Calculated properties

CdHgZn3Te5 in Imm2 by PET-OMAD-S (machine-learned potential) → lowest optical-branch frequency at the BZ center (negative for an imaginary mode) 24.59 cm⁻¹, lattice thermal conductivity at room temperature, averaged over x, y and z 2.030 W/m-K, isotropic average of the lattice thermal conductivity tensor at room temperature in the absence of isotopic disorder 2.055 W/m-K
Ag₄TeSe in P4mm by r²SCAN → enthalpy of formation -0.09 eV atom⁻¹
Hf₂WSe₄Te₂ in P3m1 by rVV10 → shear modulus (VRH average) 22.55 GPa, E_Hill 55.60 GPa, elastic constant C11 92.87 GPa, elastic constant C12 18.04 GPa, elastic constant C13 15.25 GPa, elastic constant C33 46.25 GPa
InGa₃Al₄P₈ in R3m by HSE → calculated E_gap 1.88 eV
barium tungstate in I4₁/amd by RS-DDH → calculated E_gap 7.63 eV
AlB₂P₂As in Imm2, -0.5% equibiaxial strain in (100) by r²SCAN → calculated E_gap 0.53 eV
Sr2Sn4TeS5 in C2 by AM05 → electron effective mass m* 0.18 m_0
Lu4CS3 in I4/mmm by GGA-PBEsol → mean density of states in a window of roughly ±0.2 eV centred on E_F 0.272 states/eV per atom, shear modulus (VRH average) 78.15 GPa, E_Hill 190.2 GPa, elastic constant C11 291.8 GPa, elastic constant C12 28.48 GPa, elastic constant C13 29.50 GPa
ScIn₃GaN₅ in R3m by GGA-PBEsol → K_0 145 GPa
K₂TaNbO₆ in Imm2 by HSE → calculated E_gap 3.42 eV [expt.: KTa0.5Nb0.5O3 (alloy): band gap 3.6 eV]
MgCdSe₂ in R3m by SOGGA → E − E(P4̄m2) 0.32 meV atom⁻¹
1T-hafnium diselenide in P3̄m1 by SCAN+rVV10 → volume 25.0 Å³ per atom
Ti2Bi in I4/mmm, +3% biaxial strain in the (100) plane by GGA-PBEsol → lowest optical-branch frequency at the BZ center (negative for an imaginary mode) 58.53 cm⁻¹
VFe₃ in Pm3̄m by SCAN (remark: doubtful) → volume 11.8 Å³ per atom
Hf₂VMo₂ in R3̄m, +3.6% [112̄0] uniaxial strain, lateral dimensions fixed by r²SCAN (remark: without LO-TO splitting) → highest-frequency Γ mode without LO–TO splitting 221 cm⁻¹
HfAgZn₂ in Fm3̄m by HSE → lowest optical-branch frequency at the BZ center (negative for an imaginary mode) 109.9 cm⁻¹
Fe₈Co₂SnGe in I4/mmm by HSE → enthalpy of formation -0.01 eV atom⁻¹
In₂Ga₃N₅ in I4̄m2 by r²SCAN → enthalpy of formation -0.37 eV atom⁻¹
Mg5PdSn in P4/mmm by r2SCAN-L → enthalpy of formation -0.31 eV atom⁻¹
HfZrSe₂Te₂ in Cm, -1.5% equibiaxial strain in (100) by HSE06+D3(BJ) → volume 25.4 Å³ per atom
Ti3HfC2N2 in Cmmm by HSE → calculated E_gap 0.00 eV
Li2SnN2 in P-3m1 by HLE17 → calculated direct gap E_g,dir 2.788 eV
Ba₄Se₃Te in I4/mmm by HSE → calculated E_gap 2.65 eV
TaRh5 in Cmmm by LDA (remark: doubtful: it includes the strain energy of another functional's geometry) → enthalpy of formation -0.39 eV atom⁻¹